* monoclinic ZrO2 (P2_1/c), Ga-on-Zr substitution, charge 0, spin 1/2, about C1 symmetry, nucleus: Ga with 6 O at 1.91 to 2.16 Å, part of the defect, 2.16 Å from the atom with the most spin: DD-PBE0 on HSE06 geometries (remark: a lower, rearranged state exists) quadrupole coupling eQVzz/h of ⁶⁹Ga 24.0 MHz, net spin on the atom (in its Voronoi cell) -0.007 electrons
* W (Im-3m), ordered substitutional alloy with Se occupying 1/16 of the W sites, W15Se (Pm-3m), neutral cell: RPBE mean lattice constant a (of the host's cell) 3.196 Å